Simulation summary

According to r2SCAN, Ba3CaGe2O8 (P-3m1) has a me* of 0.41 m_e. At the PBEsol level, an atomically thin sheet of Ga4TeSeS2 (+1.5% uniaxial strain along a shortest lattice vector) shows a me* of 0.21 m_e. At the r2SCAN level, Ga7P3As4 (R3m) shows a me* of 0.18 m_e. At the r2SCAN level, BeAs2 (C2/c) (-0.8% biaxial strain in the (001) plane) (remark: doubtful) shows a me* of 0.40 m_e.